First-principles data

* full-Heusler Ni2NbSn, r2SCAN structure: LAK + Boltzmann transport with a constant mean free path (remark: the same calculation in r2SCAN missed its lab check; the lattice has imaginary phonons at 295 K in one or more functionals) ordinary Hall coefficient for ωcτ ≪ 1 at 295 K (RH < 0 for electrons) -2.83 ×10⁻¹⁰ m³/C
* A15 trimolybdenum silicide: r2SCAN + Boltzmann transport with electron-phonon scattering (remark: this method missed its lab check on Hall coefficients for a constant mean free path) ordinary Hall coefficient for ωcτ ≪ 1 at 295 K (RH < 0 for electrons) 0.583 ×10⁻¹⁰ m³/C, Hall mobility limited by electron-phonon scattering at T = 295 K 4.5 cm2/V·s
* monoclinic tantalum ditelluride [C2/m], r2SCAN structure, axes b < c < a: HSE06 + Boltzmann transport with a constant mean free path (remark: the same calculation in r2SCAN missed its lab check; without dispersion, so weakly bound layers or chains may lie too far apart; so anisotropic that a polycrystal's value can lie far from the mean) ordinary Hall effect (OHE) coefficient averaged over orientations at 295 K (weak field, negative for electrons) -6.70 ×10⁻¹⁰ m³/C
* hexagonal Bi1 In2 [P6_3/mmc], r2SCAN structure: HSE06 + Boltzmann transport with a constant mean free path (remark: the same calculation in r2SCAN missed its lab check; without dispersion, so weakly bound layers or chains may lie too far apart; a component's sign depends on the scattering that is assumed) ordinary Hall coefficient R0 at 295 K in a weak field parallel to a (negative for electron-like carriers) -5.01 ×10⁻¹⁰ m³/C, ordinary Hall resistivity per unit field ρH/B at 295 K for weak B along c (negative for electron-like conduction) -2.36 ×10⁻¹⁰ m³/C, ordinary Hall effect (OHE) coefficient averaged over orientations at 295 K (weak field, negative for electrons) -4.12 ×10⁻¹⁰ m³/C
* trigonal Al2 Si2 Sr1 [P-3m1], r2SCAN structure: r2SCAN + spin-orbit coupling + Boltzmann transport with a constant relaxation time (remark: the same calculation in r2SCAN missed its lab check on Hall coefficients for a constant mean free path; the mean Hall coefficient's sign depends on the scattering that is assumed; so anisotropic that a polycrystal's value can lie far from the mean) ordinary Hall coefficient R0 at 295 K in a weak field parallel to a (negative for electron-like carriers) -9.06 ×10⁻¹⁰ m³/C, ordinary Hall resistivity per unit field ρH/B at 295 K for weak B along c (negative for electron-like conduction) 9.77 ×10⁻¹⁰ m³/C, ordinary Hall effect (OHE) coefficient averaged over orientations at 295 K (weak field, negative for electrons) -2.78 ×10⁻¹⁰ m³/C
* orthorhombic Hf1 Os1 Si1 [Ima2], r2SCAN structure, axes c < a < b: LAK + Boltzmann transport with a constant relaxation time (remark: the same calculation in r2SCAN missed its lab check on Hall coefficients for a constant mean free path; so anisotropic that a polycrystal's value can lie far from the mean) ordinary Hall coefficient R0 at 295 K in a weak field parallel to a (negative for electron-like carriers) 5.32 ×10⁻¹⁰ m³/C, low-field Hall coefficient R0 for H ∥ b at T = 295 K 7.03 ×10⁻¹⁰ m³/C, ordinary Hall resistivity per unit field ρH/B at 295 K for weak B along c (negative for electron-like conduction) -1.22 ×10⁻¹⁰ m³/C, ordinary Hall effect (OHE) coefficient averaged over orientations at 295 K (weak field, negative for electrons) 3.71 ×10⁻¹⁰ m³/C
* cubic Au1 Bi1 Li2 [F-43m], r2SCAN structure: r2SCAN + Boltzmann transport with a constant mean free path (remark: this method missed its lab check; the lattice has imaginary phonons at 295 K in one or more functionals; the bands' parts of the mean Hall coefficient nearly cancel, so unequal scattering could change even its sign) ordinary Hall coefficient for ωcτ ≪ 1 at 295 K (RH < 0 for electrons) -7.92 ×10⁻¹⁰ m³/C
* hexagonal B2 La1 Rh3 [P6/mmm], r2SCAN structure: PBEsol + Boltzmann transport with a constant mean free path (remark: the same calculation in r2SCAN missed its lab check; so anisotropic that a polycrystal's value can lie far from the mean) ordinary Hall coefficient R0 at 295 K in a weak field parallel to a (negative for electron-like carriers) 2.14 ×10⁻¹⁰ m³/C, ordinary Hall resistivity per unit field ρH/B at 295 K for weak B along c (negative for electron-like conduction) 6.47 ×10⁻¹⁰ m³/C, ordinary Hall effect (OHE) coefficient averaged over orientations at 295 K (weak field, negative for electrons) 3.58 ×10⁻¹⁰ m³/C
* tetragonal Ca1 Cu2 Si2 [I4/mmm], r2SCAN structure: r2SCAN + Boltzmann transport with a constant relaxation time (remark: this method missed its lab check on Hall coefficients for a constant mean free path) ordinary Hall coefficient R0 at 295 K in a weak field parallel to a (negative for electron-like carriers) 0.262 ×10⁻¹⁰ m³/C, ordinary Hall resistivity per unit field ρH/B at 295 K for weak B along c (negative for electron-like conduction) -0.606 ×10⁻¹⁰ m³/C, ordinary Hall effect (OHE) coefficient averaged over orientations at 295 K (weak field, negative for electrons) -0.027 ×10⁻¹⁰ m³/C
* hexagonal As1 La1 Pd1 [P6_3/mmc], r2SCAN structure: HSE06 + Boltzmann transport with a constant mean free path (remark: the same calculation in r2SCAN missed its lab check; its Fermi surface is small, so slight doping could change this greatly; the mean Hall coefficient's sign depends on the scattering that is assumed; so anisotropic that a polycrystal's value can lie far from the mean) ordinary Hall coefficient R0 at 295 K in a weak field parallel to a (negative for electron-like carriers) 9.81 ×10⁻¹⁰ m³/C, ordinary Hall resistivity per unit field ρH/B at 295 K for weak B along c (negative for electron-like conduction) -29.3 ×10⁻¹⁰ m³/C, ordinary Hall effect (OHE) coefficient averaged over orientations at 295 K (weak field, negative for electrons) -3.22 ×10⁻¹⁰ m³/C
* pyrite-type silicon diphosphide, r2SCAN structure: LAK + Boltzmann transport with a constant mean free path (remark: the same calculation in r2SCAN missed its lab check; the mean Hall coefficient's sign depends on the scattering that is assumed) ordinary Hall coefficient for ωcτ ≪ 1 at 295 K (RH < 0 for electrons) 22.2 ×10⁻¹⁰ m³/C
* Zr2Al4C5 [R-3m], r2SCAN structure: HSE06 + Boltzmann transport with a constant mean free path (remark: the same calculation in r2SCAN missed its lab check; so anisotropic that a polycrystal's value can lie far from the mean) ordinary Hall coefficient R0 at 295 K in a weak field parallel to a (negative for electron-like carriers) 19.3 ×10⁻¹⁰ m³/C, ordinary Hall resistivity per unit field ρH/B at 295 K for weak B along c (negative for electron-like conduction) -7.87 ×10⁻¹⁰ m³/C, ordinary Hall effect (OHE) coefficient averaged over orientations at 295 K (weak field, negative for electrons) 10.3 ×10⁻¹⁰ m³/C
* V2P [Pnma], r2SCAN structure, axes b < a < c: LAK + Boltzmann transport with a constant relaxation time (remark: the same calculation in r2SCAN missed its lab check on Hall coefficients for a constant mean free path) ordinary Hall coefficient R0 at 295 K in a weak field parallel to a (negative for electron-like carriers) -1.80 ×10⁻¹⁰ m³/C, low-field Hall coefficient R0 for H ∥ b at T = 295 K -3.21 ×10⁻¹⁰ m³/C, ordinary Hall resistivity per unit field ρH/B at 295 K for weak B along c (negative for electron-like conduction) -2.07 ×10⁻¹⁰ m³/C, ordinary Hall effect (OHE) coefficient averaged over orientations at 295 K (weak field, negative for electrons) -2.36 ×10⁻¹⁰ m³/C
* orthorhombic Ba2 Pd1 [Pnma], r2SCAN structure, axes b < a < c: HSE06 + Boltzmann transport with a constant relaxation time (remark: the same calculation in r2SCAN missed its lab check on Hall coefficients for a constant mean free path; so anisotropic that a polycrystal's value can lie far from the mean) ordinary Hall coefficient R0 at 295 K in a weak field parallel to a (negative for electron-like carriers) 37.8 ×10⁻¹⁰ m³/C, low-field Hall coefficient R0 for H ∥ b at T = 295 K 14.0 ×10⁻¹⁰ m³/C, ordinary Hall resistivity per unit field ρH/B at 295 K for weak B along c (negative for electron-like conduction) 10.1 ×10⁻¹⁰ m³/C, ordinary Hall effect (OHE) coefficient averaged over orientations at 295 K (weak field, negative for electrons) 20.6 ×10⁻¹⁰ m³/C
* CrSi2-type tantalum digermanide, r2SCAN structure: r2SCAN + Boltzmann transport with a constant mean free path (remark: this method missed its lab check) ordinary Hall coefficient R0 at 295 K in a weak field parallel to a (negative for electron-like carriers) 3.63 ×10⁻¹⁰ m³/C, ordinary Hall resistivity per unit field ρH/B at 295 K for weak B along c (negative for electron-like conduction) 4.73 ×10⁻¹⁰ m³/C, ordinary Hall effect (OHE) coefficient averaged over orientations at 295 K (weak field, negative for electrons) 3.99 ×10⁻¹⁰ m³/C
* MgRh6As4 [P-6m2], r2SCAN structure: LAK + Boltzmann transport with a constant mean free path (remark: the same calculation in r2SCAN missed its lab check) ordinary Hall coefficient R0 at 295 K in a weak field parallel to a (negative for electron-like carriers) 1.15 ×10⁻¹⁰ m³/C, ordinary Hall resistivity per unit field ρH/B at 295 K for weak B along c (negative for electron-like conduction) 8.44 ×10⁻¹⁰ m³/C, ordinary Hall effect (OHE) coefficient averaged over orientations at 295 K (weak field, negative for electrons) 3.58 ×10⁻¹⁰ m³/C
* CsCl-type ScPd, r2SCAN structure: r2SCAN + spin-orbit coupling + Boltzmann transport with a constant relaxation time (remark: the same calculation in r2SCAN missed its lab check on Hall coefficients for a constant mean free path) ordinary Hall coefficient for ωcτ ≪ 1 at 295 K (RH < 0 for electrons) -0.374 ×10⁻¹⁰ m³/C
* D019 Al3Y, r2SCAN structure: r2SCAN + spin-orbit coupling + Boltzmann transport with a constant mean free path (remark: the same calculation in r2SCAN missed its lab check; so anisotropic that a polycrystal's value can lie far from the mean) ordinary Hall coefficient R0 at 295 K in a weak field parallel to a (negative for electron-like carriers) 2.51 ×10⁻¹⁰ m³/C, ordinary Hall resistivity per unit field ρH/B at 295 K for weak B along c (negative for electron-like conduction) 0.108 ×10⁻¹⁰ m³/C, ordinary Hall effect (OHE) coefficient averaged over orientations at 295 K (weak field, negative for electrons) 1.71 ×10⁻¹⁰ m³/C
* hexagonal Au1 Na2 Sn3 [P6_3/mmc], r2SCAN structure: LAK + Boltzmann transport with a constant relaxation time (remark: the same calculation in r2SCAN missed its lab check on Hall coefficients for a constant mean free path; the mean Hall coefficient's sign depends on the scattering that is assumed) ordinary Hall coefficient R0 at 295 K in a weak field parallel to a (negative for electron-like carriers) 10.8 ×10⁻¹⁰ m³/C, ordinary Hall resistivity per unit field ρH/B at 295 K for weak B along c (negative for electron-like conduction) 6.63 ×10⁻¹⁰ m³/C, ordinary Hall effect (OHE) coefficient averaged over orientations at 295 K (weak field, negative for electrons) 9.42 ×10⁻¹⁰ m³/C
* TiNiSi-type ScRuSi, r2SCAN structure, axes b < a < c: PBEsol + Boltzmann transport with a constant mean free path (remark: the same calculation in r2SCAN missed its lab check; so anisotropic that a polycrystal's value can lie far from the mean) ordinary Hall coefficient R0 at 295 K in a weak field parallel to a (negative for electron-like carriers) 3.30 ×10⁻¹⁰ m³/C, low-field Hall coefficient R0 for H ∥ b at T = 295 K 3.72 ×10⁻¹⁰ m³/C, ordinary Hall resistivity per unit field ρH/B at 295 K for weak B along c (negative for electron-like conduction) 4.75 ×10⁻¹⁰ m³/C, ordinary Hall effect (OHE) coefficient averaged over orientations at 295 K (weak field, negative for electrons) 3.92 ×10⁻¹⁰ m³/C
* RhGa3 [Cmcm], r2SCAN structure, axes a < c < b: HSE06 + Boltzmann transport with a constant mean free path (remark: the same calculation in r2SCAN missed its lab check) ordinary Hall coefficient R0 at 295 K in a weak field parallel to a (negative for electron-like carriers) 3.01 ×10⁻¹⁰ m³/C, low-field Hall coefficient R0 for H ∥ b at T = 295 K 1.63 ×10⁻¹⁰ m³/C, ordinary Hall resistivity per unit field ρH/B at 295 K for weak B along c (negative for electron-like conduction) 0.925 ×10⁻¹⁰ m³/C, ordinary Hall effect (OHE) coefficient averaged over orientations at 295 K (weak field, negative for electrons) 1.85 ×10⁻¹⁰ m³/C
* hexagonal Sb3 Si1 Zr5 [P6_3/mcm], r2SCAN structure: r2SCAN + Boltzmann transport with a constant relaxation time (remark: this method missed its lab check on Hall coefficients for a constant mean free path) ordinary Hall coefficient R0 at 295 K in a weak field parallel to a (negative for electron-like carriers) -29.1 ×10⁻¹⁰ m³/C, ordinary Hall resistivity per unit field ρH/B at 295 K for weak B along c (negative for electron-like conduction) -15.1 ×10⁻¹⁰ m³/C, ordinary Hall effect (OHE) coefficient averaged over orientations at 295 K (weak field, negative for electrons) -24.4 ×10⁻¹⁰ m³/C
* orthorhombic La2 Li2 Si3 [Cmcm], r2SCAN structure, axes a < c < b: HSE06 + Boltzmann transport with a constant mean free path (remark: the same calculation in r2SCAN missed its lab check; the mean Hall coefficient's sign depends on the scattering that is assumed; so anisotropic that a polycrystal's value can lie far from the mean) ordinary Hall coefficient R0 at 295 K in a weak field parallel to a (negative for electron-like carriers) -56.9 ×10⁻¹⁰ m³/C, low-field Hall coefficient R0 for H ∥ b at T = 295 K 4.46 ×10⁻¹⁰ m³/C, ordinary Hall resistivity per unit field ρH/B at 295 K for weak B along c (negative for electron-like conduction) -6.46 ×10⁻¹⁰ m³/C, ordinary Hall effect (OHE) coefficient averaged over orientations at 295 K (weak field, negative for electrons) -19.6 ×10⁻¹⁰ m³/C
* monoclinic Co1 Hf2 P1 [P2_1/m], r2SCAN structure, axes b < a < c: r2SCAN + Boltzmann transport with a constant relaxation time (remark: this method missed its lab check on Hall coefficients for a constant mean free path) ordinary Hall effect (OHE) coefficient averaged over orientations at 295 K (weak field, negative for electrons) 0.070 ×10⁻¹⁰ m³/C